Computed values

According to DD-PBE0 on HSE06 geometries, Ni on the Ge site (Ni_Ge) in tetragonal germanium dioxide (charge -2, spin 1, about D2h symmetry, nucleus: Ni with 6 O at 1.99 to 2.01 Å, part of the defect and with the most spin) (remark: transition-metal guests' couplings missed their lab check; the orbital term is left out, and may be large) has an axial ⁶¹Ni hyperfine coupling b (A∥ = a + 2b) of -3.17 MHz. According to PBEsol on HSE06 geometries, Ni on Hf's site in HfSiO4 (I41/amd) (charge -1, spin 3/2, about Cs symmetry, nucleus: Ni with 6 O at 1.99 to 2.13 Å, part of the defect and with the most spin) (remark: transition-metal guests' couplings missed their lab check; the orbital term is left out, and may be large) has an axial ⁶¹Ni hyperfine coupling b (A∥ = a + 2b) of 13.7 MHz. According to hybrid DFT (HSE06), Ni on the Si site (Ni_Si) in zinc blende SiGe (an ordered alloy, charge +1, spin 1/2, about C3v symmetry, nucleus: Ni with 4 Ge at 2.31 to 2.35 Å, part of the defect and with the most spin) (remark: transition-metal guests' couplings missed their lab check; sensitive to the k-mesh; rough, as it's sensitive to the k-mesh; the orbital term is left out, and may be large) has an axial ⁶¹Ni hyperfine coupling b (A∥ = a + 2b) of -26.6 MHz.